Calculated properties

Calculations on Sb on Cd's site in Mg3CdTe4 in P-43m (an ordered alloy) with r2SCAN+rVV10 yield a Bader charge of the Sb atom (defect charge +2) of 0.64 e, a Bader charge of the Sb atom (defect charge +1) of 0.67 e, a Bader charge of the Sb atom (defect charge 0) of 0.42 e and a Bader charge of the Sb atom (defect charge -1) of 0.00 e.